| crystal | system | functional | remark | result |
|---|---|---|---|---|
| amorphous GaZnO_x (Ga/Zn = 5/1) | O atom (neighbours Ga at 1.84 Å (which has 3 O), Ga at 1.86 Å (4 O), Zn at 2.04 Å (5 O); 3.13 Å from the defect) at an O vacancy holding one H (charge 0; as H on metal; the missing O was bonded to 3 Ga; nearest metals Ga at 1.5 Å, Ga at 2.9 Å, Ga at 3.1 Å, Ga at 3.2 Å and Ga at 3.3 Å) | DFT-r2SCAN | a learned potential made the glass; this form is never the stable one in HSE06 | net s spin on the atom (in its PAW sphere) 0.006 electrons; net p spin on the atom (in its PAW sphere) 0.068 electrons |
| amorphous InGaZnO4 of low density (5.24 g/cm³) | In atom (neighbours O at 2.09, 2.10, 2.15, 2.18 and 2.22 Å; nearest metal Zn at 3.21 Å; 3.49 Å from the defect) at an O vacancy with one H 4.1 Å away (charge 0; as H on metal; the missing O was bonded to 2 In and 1 Zn; the metals nearest to the vacant site are In at 1.8 Å, In at 1.9 Å, Zn at 2.2 Å, Zn at 2.5 Å and In at 3.5 Å) | HSE06 on r2SCAN geometries | a learned potential made the glass; this form is never the stable one in HSE06 | net s spin on the atom (in its PAW sphere) 0.002 electrons; net p spin on the atom (in its PAW sphere) 0.000 electrons; net d spin on the atom (in its PAW sphere) 0.000 electrons |